GGA-PBE gives the (11-20) surface of tungsten molybdenum nitride WMoN2 [P3m1, trigonal] (4.4 Å film) (remark: doubtful: it includes the strain energy of another functional's geometry) a γ_surf of 1.30 J m-2. EAM (force field) predicts that the (100) surface of Ta-W-Mo compound TaWMo [I4mm, tetragonal] (7.9 Å film) has a γ_surf of 2.64 J m-2. RPBE predicts that the (111) surface of Li3As [Pm-3m] (9.1 Å film) (remark: doubtful: it includes the strain energy of another functional's geometry) has a γ_surf of 0.38 J m-2. As measured, Pd (fcc, Fm-3m) has a mean surface energy of 2.1 J/m². MACE-MPA-0 (machine-learned potential) gives the (111) surface of Pd (4.5 Å film) a γ_surf of 1.32 J m-2. WC predicts that the (11-20) surface of Al2AsSb [R3m] (8.4 Å film) (remark: doubtful: it includes the strain energy of another functional's geometry) has a γ_surf of 0.62 J m-2. GGA-PBE predicts that the (001) surface of Sc-Zn compound ScZn2 [I41/amd, tetragonal] (11.8 Å film) has a γ_surf of 0.89 J m-2. Experiment gives ZrO2 (tetragonal, P42/nmc) a mean surface energy of 0.9 J/m² (powder, nanostructure, surface enthalpy, nanocrystalline, area from XRD crystallite size, oxide melt solution calorimetry). GGA-PBEsol predicts that the (100) surface of t-ZrO2 (7.1 Å film) (remark: doubtful: it includes the strain energy of another functional's geometry) has a γ_surf of 1.23 J m-2. PET-OMAD-S (machine-learned potential) predicts that the (11-20) surface of HfTiTaN3 [P3m1] (7.7 Å film) has a γ_surf of 2.59 J m-2. PBE+D3 gives the (010) surface of Ga2Li2Se3S [Cm, monoclinic] (3.9 Å film) (remark: doubtful: it includes the strain energy of another functional's geometry) a γ_surf of 0.33 J m-2. MACE-MPA-0 (machine-learned potential) predicts that the (100) surface of Fe-Ni compound Fe4Ni [C2/m, monoclinic] (17.2 Å film) has a γ_surf of 2.75 J m-2. rev-vdW-DF2 predicts that the (100) surface of LiSiNO [Pca21] (10.4 Å film) (remark: doubtful: it includes the strain energy of another functional's geometry) has a γ_surf of 1.79 J m-2. MACE-MPA-0 (machine-learned potential) predicts that the (100) surface of chromium boride Cr3B4 [Immm, orthorhombic] (5.8 Å film) has a γ_surf of 3.45 J m-2.